Computed values

1. Li2IrCl6 (lithium hexachloroiridate(IV)) in R-3, freestanding sheet, 1 monolayer: r2SCAN meta-GGA work function 7.15 eV
2. NiAs-type cobalt monoantimonide (11-20), t_film = 7.6 Å: HISS work function 5.15 eV
3. RhIrLaSb2 (100) in P4/nmm, t_film = 6.8 Å: vdW-DF-cx work function 3.89 eV
4. Pd8SbP2 (100) in C2/m, t_film = 10.6 Å: DFT-LDA work function 4.89 eV
5. AlNi2Pt3 (010) in Cmmm, t_film = 17.4 Å: HSE06 hybrid DFT (remark: doubtful) work function 4.68 eV
6. InAgPdHf (110) in F-43m, t_film = 7.0 Å: r2SCAN meta-GGA work function 4.36 eV
7. CoIr4, slab model of the (0001) surface, t_film ≈ 11 Å, surface ∥ parent {111}_cubic, outermost Ir → Ru: DFT-LDA work function 5.45 eV
8. Ca4AuSnN2 in Amm2, (110) surface, 4.3 Å film: DFT-LDA work function 2.66 eV
9. NaRb2P (10-10) in P63/mmc, t_film = 4.6 Å: sX-LDA work function 1.81 eV
10. AuPd4Nb5 (110) in P4/mmm, t_film = 3.9 Å: r2SCAN+SOC work function 4.15 eV
11. Mg6Ir2Rh, (0001) film, about 8 Å thick (on the ordered crystal's own axes), with Ag for the outermost Mg: DFT (PBEsol) work function 4.29 eV
12. V2FePt3 in Cmmm, (010) surface, 11.3 Å film: r2SCAN+rVV10 (remark: not the ground state; doubtful: the cells may be in different spin or electronic states, so their differences needn't come from the stated change) work function 4.64 eV
13. MoGeO2 (11-20) in R-3m, t_film = 4.2 Å: DFT (PBEsol) work function 3.80 eV
14. Ni3AgSn3 in Cm, (010) surface, 10.2 Å film: DFT (PBEsol) work function 4.54 eV
15. RhMnZr2 (110) in P4/mmm, t_film = 6.8 Å: r2SCAN meta-GGA (remark: doubtful) work function 3.89 eV
16. Sn4Au5 (001) in I4/m, t_film = 8.1 Å: DFT (PBEsol) work function 4.51 eV